First-principles data

compound  system  theory  remark  core-level Hf 4f7/2 binding energy (from the vacuum level of the adsorbate-free surface, calibrated to one measured line) [eV]
amorphous HfO2 with 6.7 F per nm²  surface Hf atom (bonded to 4 O and F, and to 2 F of the adsorbate; 3.3 Å below the adsorbate-free surface's top heavy atom) beside reacted NF3 (split into NO (with O from the slab, with no bond to the surface) and 3 × F (on Hf)), coverage 0.84 per nm²  HSE06 ΔSCF on r2SCAN+rVV10 geometries  its lab check passed, but had no case like this; one small patch, and a learned potential made the glass; the surface is metastable, as it has a lower form; its calibration, in a metal, may not carry over; other products may be lower; less sure for a transition metal in a compound  22.27